[DD-RSH-CAM] cubic ordered Mg0.125Zn0.875Se in F-43m, #216, manganese interstitial defect (Mn_i), chemically ordered alloy: distance from the Mn atom to its nearest neighbour, Se (charge +2) = 2.51 Å, distance from the Mn atom to its nearest neighbour, Se (charge +1) = 2.49 Å
[TASK] interstitial H near the interface of SiO2 on relaxed Si0.5Ge0.5(001), interface 2, 1.0 Å into a-SiO2, charge +1: bonded to 1 Ge + 1 Si, charge -1: bonded to 1 Si (remark: one site in one model; a metastable level in HSE06; the same calculation in HSE06 missed its lab check): transition level above valence band of Si0.5Ge0.5 (+1/0) = 0.35 eV, transition level above valence band of Si0.5Ge0.5 (0/-1) = 0.48 eV
[r²SCAN on r²SCAN+rVV10 geometries] Mo(110)-(2×1) with 0.5 ML of O in threefold hollow sites, C atom (in C3H7O; bonded to H, O and 2 C) of reacted Ti(OiPr)4 (split into C9H21O3Ti (on Mo and O) and C3H7O (on Mo)), adsorbed at a surface density of 0.55 × 10¹⁴ per cm² (remark: other products may be lower): Bader charge of C (ground state) = 0.42 e, Bader charge of C (with the core hole, counting its charge) = -0.65 e, adsorbate's gain of Bader electrons with the core hole (which overstates the charge transfer) = 0.46
[a mean-field microkinetic model on optB88-vdW//rev-vdW-DF2 (worse than guessing on published processes)] thermal ALD of CoSi on Co/Si-terminated CoSi(100) from CoCp2, then SiH4, then H2, doses: 10 Pa for 2 s then 100 Pa for 10 s then 100 Pa for 10 s, with 5 s purges (remark: this model missed its lab check; growth from the precursor alone may be false; the model has no sink for the precursor's carbon, so any that stays limits growth; self-limited growth, off the film's composition): net Co growth per cycle (400 °C) = 2.2 atoms/nm², net Si growth per cycle (400 °C) = 4.3 atoms/nm²
[ωB97M-V//r²SCAN+rVV10] fluorine-terminated m-HfO2(-111) with a F surface density of 18.3 nm⁻², reaction HfH2* + F* + SiH4(g) → HfH3* + SiH3F(g) at a top Hf atom (originally bonded to 6 F; already out on the surface, 6.3 Å from its lattice site), with surface reconstruction, 1.31 nm² surface cell (remark: not checked against measurements; includes a rearrangement of the surface; the surface has many rebuilt forms, and lower ones may exist; the surface is metastable, as it has a lower form): reaction energy of the ligand's uptake = 0.63 eV
[r²SCAN on HSE06 geometries] MgO in Fm-3m, Zn on Mg's site, charge +1, spin 1/2, about D2h symmetry, nucleus: O with 5 Mg at 2.09 to 2.11 Å and 1 Zn at 2.13 Å, 2.94 Å from the atom with the most spin, mean of 2 alike: quadrupole coupling eQVzz/h of ¹⁷O = -1.63 MHz, net spin on the atom (in its Voronoi cell) = 0.020 electrons
[ωB97M-V/C-PCM//B3LYP-D4] rupture of the Si–N linkage of Si(NH2)2F–N(SiH3)2 (a molecular model of silicon nitride) by H3PO4 and H3O⁺ acting together in water, associative mechanism, 3 additional explicit waters, preformed etchant complex at 1 mol/L (remark: this method missed its lab check): Gibbs energy of the reactant complex relative to the separated reactants (25 °C) = -5.9 kJ/mol, Gibbs energy of the first intermediate relative to the separated reactants (adduct, 25 °C) = -21.7 kJ/mol, Gibbs energy of the second transition state relative to the separated reactants (H transfer, 25 °C) = -18.2 kJ/mol, Gibbs energy of the second intermediate relative to the separated reactants (adduct, 25 °C) = -57.0 kJ/mol, Gibbs energy of the third intermediate relative to the separated reactants (adduct, 25 °C) = -86.7 kJ/mol, Gibbs energy of the fourth intermediate relative to the separated reactants (adduct, 25 °C) = -85.1 kJ/mol
[HSE] zinc-blende boron nitride, silicon on the boron site (Si_B), spin-1/2 defect with charge 0 in a roughly C_3v configuration (remark: this charge is never the stable one; the cell is far too small for this state): net spin on all the B atoms = 0.69 electrons, net spin on all the N atoms = 0.26 electrons, net spin on all the Si atoms = 0.04 electrons
[PBEsol on r²SCAN geometries] ZrC in Fm-3m, Au migration by the vacancy mechanism, on C's site, paired with a vacancy of C (remark: the same calculation in r2SCAN missed its lab check): activation energy of diffusion at a fixed vacancy concentration = 3.22 eV
[HSE06 (partly with r²SCAN force constants) + T-matrix and Boltzmann transport] cubic boron monoarsenide, sulfur on the arsenic site (S_As), 1 × 10²⁰ cm⁻³ neutral defects, each with 1 unpaired spin (remark: the same calculation in r2SCAN missed its lab check; leaves out scattering by the defect's spin or reorientation; from a small supercell, whose images affect the defect strongly; the force constants are rough): mean phonon-defect scattering rate (1.5 THz) = 0.35 ns⁻¹, mean phonon-defect scattering rate (2 THz) = 1.1 ns⁻¹, mean phonon-defect scattering rate (3 THz) = 6.9 ns⁻¹, mean phonon-defect scattering rate (4 THz) = 27 ns⁻¹, mean phonon-defect scattering rate (6 THz) = 42 ns⁻¹, mean phonon-defect scattering rate (8 THz) = 56 ns⁻¹
[r²SCAN] amorphous InGaZnO_x (In/Ga/Zn molar ratio 2/3/1), H atom (neighbours Ga at 1.67 Å (which has 4 O); nearest O at 2.43 and 2.56 Å) at an O vacancy holding one H (charge 0; as H on metal; the missing O was bonded to 1 In, 2 Ga and 1 Zn; nearest metals Ga at 1.9 Å, Zn at 2.1 Å, Ga at 2.5 Å, In at 2.7 Å and Ga at 3.3 Å) (remark: not checked against measurements; a learned potential made the glass; it may ionize in a larger cell; this form is never the stable one in HSE06): isotropic ¹H hyperfine coupling = 28.6 MHz, principal ¹H hyperfine value (smallest in size) = 25.8 MHz, principal ¹H hyperfine value (middle in size) = 26.4 MHz, principal ¹H hyperfine value (largest in size) = 33.7 MHz
[r²SCAN-D4/SMD//B3LYP-D4] Si–O bond cleavage in Si(OSiH3)F2-OSiH3 (a cluster model of SiO2) by F⁻ in aqueous solution, etchant at 1 mol/L, no additional explicit waters, associative path (remark: this method missed its lab check; rough, as its top isn't a saddle; with so few waters the barrier may be far off): Gibbs energy barrier at 25 °C (largest rise from the reactants or any minimum reached first) = 118.3 kJ/mol, log10 of the Eyring rate per bond in s⁻¹ (25 °C, 1 mol/L of etchant) = -7.9